Within r²SCAN, PdS2 in C2/c is found to have a lattice thermal conductivity in its best direction at 300 K by the Boltzmann equation in r2SCAN of 27.56 W/(m K) and a rise in the lattice thermal conductivity in r2SCAN at 300 K with one isotope of each element of 6.9 %.
SnP2S6 in R3, #146 was studied in phonons at Γ and the response to a field (r2SCAN+rVV10), where its static permittivity, as AMSET was given it equals 10.0 and its polar phonon's effective energy equals 28 meV.